Computed values

orthorhombic IrSi (100) surface, 5.5 Å film
functional: GGA-PBEsol
surface formation energy: 2.8 J m-2

Ta2AsP [Imm2], (010) surface, 5.1 Å film
functional: GGA-PBEsol
surface formation energy: 2.9 J m-2

CdZn2S2Se (11-20) surface [P3m1], 7.9 Å film
functional: PBE+D3(BJ)
remark: doubtful: it includes the strain energy of another functional's geometry
surface formation energy: 0.5 J m-2

NaFeAs (100) surface [P4/nmm], 9.7 Å film
functional: GGA-PBEsol
remark: doubtful
surface formation energy: 1.2 J m-2

CrAlB3 [Cm], (010) surface, 8.8 Å film
functional: GGA-PBEsol
remark: doubtful
surface formation energy: 2.7 J m-2

HfTa2C3 (001) surface [Cmcm], 6.7 Å film
functional: GGA-PBEsol
surface formation energy: 1.8 J m-2

CdHgSe2 [Pmn21], (100) surface, 11.0 Å film
functional: Stillinger-Weber (force field)
surface formation energy: 0.7 J m-2

KAlMo2O8 (10-10) surface [P-3m1], 4.9 Å film
functional: GGA-PBEsol
remark: doubtful: it includes the strain energy of another functional's geometry
surface formation energy: 2.1 J m-2

ilmenite-type MgSnO3 (0001) surface, 4.7 Å film
functional: rigid-ion Morse (force field)
surface formation energy: 0.9 J m-2

ZrTa2C3 (10-10) surface [P-3m1], 5.5 Å film
functional: GGA-PBEsol
surface formation energy: 4.0 J m-2

ordered Sn0.5Si0.5O2 (010) surface [Pc], 16.0 Å film
functional: GGA-PBEsol
surface formation energy: 0.7 J m-2

MnP-type NiSi (001) surface, 5.6 Å film
functional: GGA-PBEsol
remark: doubtful: it includes the strain energy of another functional's geometry
surface formation energy: 2.1 J m-2

TiRhCoAl [P4mm], (110) surface, 4.2 Å film
functional: GGA-PBEsol
surface formation energy: 2.0 J m-2

PdNiSi2 (100) surface [Pmn2_1], 6.8 Å film
functional: PET-OMat-S (machine-learned potential)
surface formation energy: 1.4 J m-2

ordered In0.8Al0.2P (100) surface [I-4], 18.5 Å film
functional: PBE+D3(BJ)
remark: doubtful: it includes the strain energy of another functional's geometry
surface formation energy: 1.1 J m-2

Cr2Tl (100) surface [I4/mmm], 7.6 Å film
functional: GGA-PBEsol
remark: doubtful
surface formation energy: 1.5 J m-2